{"compound": "Ca₃Au₃Zn₈", "space_group": "#71", "method": "r²SCAN", "volume-specific absorption cross-section σ_abs/V of a small sphere in H₂O (400–700 nm) [μm²/μm³]": 18, "volume-specific absorption cross-section σ_abs/V of a small sphere in H₂O (700–1350 nm) [μm²/μm³]": 3.6}
{"compound": "YAu2In", "space_group": "P63/mmc", "method": "r²SCAN", "volume-specific absorption cross-section σ_abs/V of a small sphere in H₂O (400–700 nm) [μm²/μm³]": 20, "volume-specific absorption cross-section σ_abs/V of a small sphere in H₂O (700–1350 nm) [μm²/μm³]": 7.0}